| Formula | Symmetry | System | Method | Remark | Result |
|---|---|---|---|---|---|
| one B atom on free-standing pristine monolayer 1H-WSe2 | - | at the transition state for passing through | rev-vdW-DF2 on r²SCAN+rVV10 geometries | bonds of the sheet break open; the top is no saddle, but the path's highest minimum | net spin moment 1 μB |
| a Si dangling bond (backed by three O) near the interface of SiO2 on Si(110) | - | 4.3 Å into the amorphous SiO2 from interface 2, total charge 0, reaction: Si-H + HCl → Si-Cl + H2 | RPBE | one path at one site in one model; not checked against measurements | reverse barrier 2.49 eV |
| reaction Hf(HCl)CpNCl* → HfCpNCl* + HCl* on Hf/N-terminated HfN(100) | - | - | rev-vdW-DF2 | this method missed its lab check; an earlier saddle may be higher; a reactant or product has no intact minimum | activation barrier from the adsorbed reactant 0.25 eV |
| diamond-cubic Ge | Fd-3m | Si_Ge-Si_Ge complex, at the measured lattice, charge 0, D3d symmetry, local vibrational mode: the 2nd highest of 3, shared by the defect's Si and Si, 2-fold degenerate | HSE06 | - | harmonic wavenumber (64-site cell, one k-point) 388 cm-1 |
| O2 adsorbed on α-quartz SiO2(0001) with 9.7 F per nm² | - | coverage 0.70 per nm², intact | RPBE-D3//r²SCAN+rVV10 | not checked against measurements | adsorption energy (negative if bound) -0.08 eV |
| rutile (TiO2) | - | Al_Ti-F_O complex, charge +1, spin 1/2, about C1 symmetry, nucleus: O with 2 Ti at 1.90 to 1.99 Å and 1 Al at 1.92 Å, 2.67 Å from the atom with the most spin | HSE06 | - | isotropic ¹⁷O hyperfine coupling a -6.00 MHz; axial ¹⁷O hyperfine coupling b (A∥ = a + 2b) -4.34 MHz; net spin on the atom (in its Voronoi cell) 0.023 electrons; net s spin on the atom (in its PAW sphere) 0.001 electrons; net p spin on the atom (in its PAW sphere) 0.021 electrons |
| aqueous cleavage of the Si-N bond of Si(OSi(OH)3)(OH)2-NHSiH3 (a cluster model of nitride with silica on it) by H2F3⁻ | - | 3 further explicit waters, etchant at 1 mol/L, associative path | PBE0-D3(BJ)/SMD//B3LYP-D4 | this method missed its lab check; ωB97M-V's Si-N barriers are far below those from measured etch rates | Gibbs energy barrier at 25 °C (largest rise from the reactants or any minimum reached first) 36.1 kJ/mol; log10 of the Eyring rate per bond in s⁻¹ (25 °C, 1 mol/L of etchant) 6.5 |
| β-Si3N4(0001) surface terminated with 6.0 NH2 and 6.0 NH per nm² | - | band of the symmetric N-H stretch of weakly hydrogen-bonded NH2 bonded to Si (2 modes per cell) at the reacting site after the step N-H* + Mo(NtBu)2(NMe2)2 → N-Mo(NtBu)2(NMe2)* + HNMe2, 1.5 nm² cell | PBEsol | the product may have lower forms | mean length of the stretching bonds 1.024 Å |
| 4H-SiC | P63mc | Sc on Si's site next to interstitial O, 4H polytype, charge -1, Cs symmetry, local vibrational mode: the highest of 3, an asymmetric C-O-Si stretch | HSE06 at r²SCAN's lattice | - | harmonic wavenumber 1257 cm-1 |
| Pt at the Σ3 (111)[1-10] symmetric tilt grain boundary in bcc Mo | - | one solute atom per 0.69 nm² | r2SCAN | this method missed its lab check | segregation energy from a substitutional site in bulk Mo (negative if bound) (most stable site) -1.47 eV |
| ZrN | Fm-3m | suspended (100)-oriented film, 0.23 nm in thickness,, 1 atomic layer | r2SCAN | magnetic here, unlike the bulk, perhaps spuriously; functionals differ widely on its moments; another spin state competes | density of states at the Fermi level 0.493 states/(eV atom) |
| SiH2F(ads) → SiHF(ads) + H(ads) on CoSi2(110) with mixed Co/Si termination | - | - | r²SCAN+rVV10//rev-vdW-DF2 | the same calculation in rev-vdW-DF2 missed its lab check | activation barrier from the adsorbed reactant 0.16 eV |
| OH-terminated m-ZrO2(-111) (4.5 bridging OH nm⁻²) | - | C atom (bonded to 3 H and C; C-C 1.53 Å) of intact adsorbed AlEt3, coverage 0.75 per nm² | r²SCAN on r²SCAN+rVV10 geometries | a bond of the surface opens | Bader charge of C (ground state) 0.04 e; Bader charge of C (with the core hole, counting its charge) -1.11 e; adsorbate's gain of Bader electrons with the core hole (which overstates the charge transfer) 0.11 |
| CH2OH* dissociating to CH2* + OH* on Al/Cu-terminated η2 CuAl(001) in the b < c < a axis convention | - | - | optB88-vdW//rev-vdW-DF2 | the same calculation in rev-vdW-DF2 missed its lab check | activation barrier from the adsorbed reactant 0.60 eV |
| one adsorbed Pb atom on an Hf(0001) substrate | - | - | r²SCAN+rVV10 | this method missed its lab check on metal adatoms; the slab's magnetism may be an artefact | adsorption energy from the free atom (negative if bound) -4.084 eV |
| the second intermediate in the aqueous cleavage of the Si-O bond of Si(OH)-O at a corner of the cube Si8O12, whose other corners bear H (a cluster model of SiO2) by acid hydrolysis with H3O⁺ | - | 3 further explicit waters, etchant at 1 mol/L, associative path; at this point: adduct | B3LYP-D4/C-PCM | - | Si-O distance (bond to the leaving group) 1.942 Å |
| Mg/Nb co-substituted Pca2₁ ZrO2 (Mg on 6.25% of cation sites, Nb on 12.5% of cation sites) | - | stress-free, one quasi-random Zr26Nb4Mg2O64 cell, uniform polarization reversal with the polar and spacer layers swapping roles | r2SCAN | not checked against measurements | energy of the reversed state relative to the start, with the dopants left in place 0.4 meV per formula unit; spontaneous polarization (half the charge switched along c) 49.8 μC/cm² |
| the reaction Cu(P(CH3)3)(Cp)* → Cu(P(CH3)3)* + (Cp)* on Al/Cu-terminated θ-CuAl2(101) | - | - | rev-vdW-DF2 | the saddle has no imaginary mode on a rigid slab | Cu-C distance in the transition state (breaking bond) 2.54 Å; net Bader charge on the adsorbate in the transition state -0.72 e; zero-point correction to the forward barrier 0.00 eV |
| wurtzite AlN | - | B_Al-Y_Al complex, charge -1, spin 1/2, about Cs symmetry, nucleus: Al with 4 N at 1.88 to 1.92 Å and 1 B at 2.39 Å, 2.39 Å from the atom with the most spin, mean of 2 alike | PBEsol on HSE06 geometries | the isotropic part lacks core polarization | isotropic ²⁷Al hyperfine coupling a 1.28 MHz; axial ²⁷Al hyperfine coupling b (A∥ = a + 2b) 7.10 MHz |
| gaseous ZrCl4(NCMe) | - | name: (acetonitrile)tetrachlorozirconium | G0W0@ωB97X-D3(BJ)//ωB97X-D3(BJ) | not checked against measurements | binding energy of occupied level 13 (counted from the highest, with levels of like energy grouped) 23.9 eV; binding energy of occupied level 14 (counted from the highest, with levels of like energy grouped) 26.4 eV; binding energy of occupied level 15 (counted from the highest, with levels of like energy grouped) 30.4 eV; binding energy of occupied level 16 (counted from the highest, with levels of like energy grouped) 38.3 eV |
| a single Pd adatom at an A step (with a square microfacet) of Re(0001) | - | - | transition-state theory on PBEsol with r²SCAN+rVV10's prefactor | the same calculation in r2SCAN+rVV10 missed its lab check on barriers; the prefactor is assumed, and may be tenfold off | rate per path of descending the step by exchange (25 °C) 0.0086 s⁻¹; rate per path of descending the step by exchange (100 °C) 7.0 s⁻¹; rate per path of descending the step by exchange (250 °C) 14000 s⁻¹; rate per path of descending the step by exchange (400 °C) 990000 s⁻¹ |
| Co(acac)3 adsorbed on Co/Si-terminated CoSi(100) precovered with 2.6 CH3 per nm² | - | 1.56 nm² cell, acac: acetylacetonate | RPBE//rev-vdW-DF2 | the same calculation in rev-vdW-DF2 missed its lab check on clean surfaces | adsorption energy (negative if bound) 1.42 eV; change in adsorption energy from the clean surface (positive if weaker) 0.62 eV |
| HF-induced splitting of the Si–N bond in a water-solvated silicon nitride cluster (Si(NH2)2(OH)-NHSiH3) | - | 4 further explicit waters, etchant at 1 mol/L, associative path | B3LYP-D4/C-PCM | this method missed its lab check; probably overstates the barrier, as another protonated group would leave first; ωB97M-V's Si-N barriers are far below those from measured etch rates | Gibbs energy rise at 25 °C (between the two points that set ωB97M-V's barrier) 54.1 kJ/mol |
| InGaZnO4 | P2/m | W_In-V_Ga complex, with its cations ordered, on the In site with 6 O neighbours at a mean 2.19 Å, net spin 2 μB at charge +2 and 1 μB at charge +1 | HISS | - | mass-weighted displacement ΔQ between the charge states (+2/+1) 3.86 amu^½ Å; largest displacement of an atom between the charge states (+2/+1) 0.26 Å |
| corundum (Al2O3) | - | Pd_Al, charge -1, spin 1, about C3 symmetry, nucleus: O with 4 Al at 1.85 to 1.99 Å, 4.77 Å from the atom with the most spin, mean of 3 alike | DD-PBE0 on HSE06 geometries | - | isotropic ¹⁷O hyperfine coupling a -1.18 MHz; axial ¹⁷O hyperfine coupling b (A∥ = a + 2b) -0.43 MHz; quadrupole coupling eQVzz/h of ¹⁷O 2.80 MHz; net spin on the atom (in its Voronoi cell) 0.004 electrons |
| amorphous In-Zn oxide (In:Zn = 1:5) | - | O atom (bonded to 1 In and 3 Zn; 2.94 Å from the defect) at an O vacancy holding two H (charge 0; as two H on metals; the missing O was bonded to 4 Zn; nearest metals Zn at 1.7 Å, Zn at 2.0 Å, Zn at 2.1 Å, Zn at 2.6 Å and In at 3.1 Å) | r2SCAN | such values missed their lab check; a learned potential made the glass | quadrupole coupling C_Q of ¹⁷O -1.86 MHz; field-gradient asymmetry η 0.29 |
| gas-phase reaction W(CH3O)2Br3 + CH3OH → W(CH3O)3Br2 + HBr | - | - | transition-state theory with Eckart tunneling on r²SCAN-D4//ωB97X-D3(BJ) | the same calculation in ωB97M-V missed its lab check on rates; overstated, as the saddle lies below the reactants; strong spin-orbit coupling is left out | log10 of the rate constant in cm³ molecule⁻¹ s⁻¹ (100 °C, high-pressure limit) -13.8; log10 of the rate constant in cm³ molecule⁻¹ s⁻¹ (200 °C, high-pressure limit) -14.0; log10 of the rate constant in cm³ molecule⁻¹ s⁻¹ (300 °C, high-pressure limit) -14.1; log10 of the rate constant in cm³ molecule⁻¹ s⁻¹ (400 °C, high-pressure limit) -14.1 |
| h-BN | P63/mmc | O on N's site next to a vacancy of B, at the measured lattice, charge -1, spin 1/2, about C2v symmetry, nucleus: N with 3 B at 1.43 to 1.47 Å, 2.47 Å from the atom with the most spin, mean of 2 alike | DD-PBE0 on HSE06 geometries | - | isotropic ¹⁴N hyperfine coupling a 7.31 MHz; axial ¹⁴N hyperfine coupling b (A∥ = a + 2b) 1.19 MHz; quadrupole coupling eQVzz/h of ¹⁴N -0.06 MHz; net spin on the atom (in its Voronoi cell) 0.018 electrons |
| Cu substituting for W at the coincidence interface of tetragonal WSi2(110) with Ta-terminated WC-type TaN(0001) | - | one solute atom per 0.71 nm², matched at 4:9 surface cells, rotated by 0.2°, TaN strained by 3.1% and 2.3% | r2SCAN | not checked against measurements; an idealized interface, with no sites tried inside the TaN; the host has moments that may be an artifact; the conductor would break within itself first | free-surface segregation energy from a substitutional site in bulk WSi2 (negative if bound) (solute on the TaN fracture surface) -2.07 eV |
| wurtzite GaN | P63mc | Li on Ga's site next to Sc on Ga's site, net spin 1 μB at charge -1 and 0 μB at charge -2 | DD-r²SCAN | such barriers missed their lab check, and real ones can be far lower | classical capture barrier from the configuration-coordinate curves (electron capture at charge -1) 0.65 eV; Marcus capture barrier (electron capture at charge -1) 0.84 eV; Marcus capture barrier (hole capture at charge -2) 0.17 eV |
| H interstitial in 1:4:1 (In:Ga:Zn) amorphous In-Ga-Zn oxide | - | 174-atom sample no. 2 | HISS + transition-state theory with r²SCAN prefactors | a learned potential made the glass; the activation energy is too high, to judge by measurements | log10 of the diffusivity's Arrhenius prefactor in cm²/s (charge +1, 100 to 400 °C) -1.5 |
| AlCl3(a) → AlCl2(a) + Cl(a) on Al-terminated Al3Ti(110) predosed to a coverage of 6.4 I atoms/nm² | - | 1.4 nm² cell | rev-vdW-DF2 | this method missed its lab check on clean surfaces' barriers; an adsorbed state may be short-lived; the layer has a lower arrangement that the search missed; the saddle has no imaginary mode on a rigid slab; getting through the layer probably has a higher barrier; the saddle is mainly another motion than the bond's breaking | activation barrier from the adsorbed reactant 1.40 eV |